Calculated properties

InAl₇N₈ [#8], Al-site Er (Er_{Al}), chemically ordered alloy, 2a site, 4 N neighbors, mean bond length 1.91 Å by HSE06 hybrid DFT (remark: a further charge may be stable) -> stable dopant charge state q (the only one) 0.00 e
gaseous BH3(SMe2), name: (dimethyl sulfide)trihydridoboron by ωB97M-V without VV10//ωB97X-D3(BJ) (remark: not checked against measurements) -> isotropic static electronic polarizability 10.0 Å³
gallium(III) nitride [#186], Mg substituting for Ga at a c-type threading screw dislocation (TSD), [0001] Burgers vector, [0001] line, energetically preferred core among those found, defect–defect distance along the line 10.4 Å by r2SCAN meta-GGA (remark: not checked against measurements) -> charge transition level ε(0/-1) at the dislocation core, relative to the bulk VBM 1.28 eV, charge transition level ε(0/-1) in the bulk, relative to the VBM 0.07 eV
electron-induced heterolytic cleavage InFI → InF⁺ + I⁻ in the gas phase by CCSD(T)//ωB97X-D3(BJ) (remark: not checked against measurements) -> reaction threshold energy from thermochemistry at 0 K 7.76 eV
La₃Ir₂ [#148], r²SCAN geometry by r²SCAN + spin-orbit coupling (remark: the structure isn't fully relaxed) -> ⟨vF⟩ 1.94 ×10⁵ m/s
amorphous InGaZnO₄ with a low mass density of 5.53 g cm⁻³, O atom (bonded to 3 In and 1 Zn; 3.16 Å from the defect) at interstitial H (charge -1; as a hydroxyl; nearest metals Zn at 2.3 Å, In at 2.5 Å, In at 2.6 Å, In at 3.0 Å and Ga at 3.5 Å) by r2SCAN meta-GGA (remark: such values missed their lab check; a learned potential made the glass; metals trap two of the electrons, and in HSE06 such forms are almost never as stable as charge +1; includes a lasting rearrangement of the glass) -> oxygen-17 quadrupolar coupling C_Q 1.92 MHz, ηQ 0.44
amorphous ZrO2 between TiN(001) electrodes with 5.2 more O per nm², Ti atom (bonded to 2 O at 1.88 to 1.90 Å and 5 N at 2.17 to 2.58 Å; 0.4 Å outside the electrode's outer plane) in a stack by PBEsol ΔSCF on r²SCAN geometries (remark: atoms' shifts narrowly missed their lab check; one small model of the interface) -> BE(Ti 2p3/2) from the Fermi level after calibration against a single measured line 456.59 eV, Ti 2p chemical shift from the mean binding energy in the electrode interior 1.06 eV, ΔEB(Ti 2p, initial state) relative to the electrode interior mean 0.85 eV, core-hole screening contribution to the Ti 2p binding energy shift from the average line position inside the electrode 0.21 eV
reaction Ni(Cp)* → Ni(cyclo[CCHCHCHCH])* + H* on Ni-terminated δ-Ni2Si(100) (axes b < a < c) by rev-vdW-DF2 (remark: this method missed its lab check) -> activation barrier relative to the adsorbed reactant 0.79 eV
aqueous [CoF₂(OH)(H₂O)₃] complex, geometry: octahedral, multiplicity: 1 by B3LYP-D4/C-PCM with no outer waters (remark: a closed shell was kept, though an open one is lower) -> O–H bond length of the H with the most positive partial charge 0.975 angstrom, ZPVE 248.2 kJ mol⁻¹, Co coordination number 6
gaseous SbCl3(OH2), name: aquatrichloroantimony by PBE0-D3(BJ)//ωB97X-D3(BJ) (remark: not checked against measurements) -> first vertical ionization energy 10.13 eV, adiabatic ionization energy (AIE) 9.55 eV, EA_v 0.34 eV, adiabatic electron affinity EA_ad (anion fragments into a weakly bound complex) 1.96 eV, anion vertical detachment energy (anion consists of loosely bound fragments) 3.95 eV
adsorbed BHOC(CF₃)(CHC(CF₃)(O)) on Ir(111) by r²SCAN+rVV10//rev-vdW-DF2 (remark: the same calculation in rev-vdW-DF2 missed its lab check; some starts fell apart, so it may be short-lived) -> E_f vs. BH₃(g), H₂O(g), CH₄(g), HF(g) and H₂(g) 6.40 eV
InF₃(s) [R-3c], etch reaction InF3(s) + 2 CH3OH(g) → InF(OCH3)2(g) + 2 HF(g) by HSE06-D3(BJ)//r²SCAN+rVV10 (remark: only r2SCAN+rVV10 has a lab check's verdict) -> net reaction energy per atom removed 3.92 eV